Computed values

| crystal | case | method | remark | result |
|---|---|---|---|---|
| neutral Ge atom interacting with a neutral Sr atom in vacuum | lowest electronic state found, relative to the separated-atom limit | scalar-relativistic PBE0 | not checked against measurements | V(r = 0.3 Å) 7839.7 eV; V(r = 0.35 Å) 5276.1 eV; V(r = 0.4 Å) 3680.1 eV; V(r = 0.45 Å) 2620.8 eV; V(r = 0.5 Å) 1927.6 eV; V(r = 0.6 Å) 1080.2 eV |
| SH⁻ formation from Sn(SH)2 by gas-phase DEA with loss of neutral Sn(SH) | - | PBE0-D3(BJ)//ωB97X-D3(BJ) | not checked against measurements | thermodynamic energy threshold E_thr at 0 K 0.91 eV |
| the gas-phase dissociative electron attachment e⁻ + SbOBr → SbO + Br⁻ | - | CCSD(T)//ωB97X-D3(BJ) | not checked against measurements | thermodynamic energy threshold E_thr at 0 K -0.45 eV |
| the gas-phase dissociative ionization e⁻ + SiHCl3 → SiHCl2⁺ + Cl + 2 e⁻ | - | CCSD(T)//ωB97X-D3(BJ) | not checked against measurements | thermodynamic energy threshold E_thr at 0 K 12.50 eV |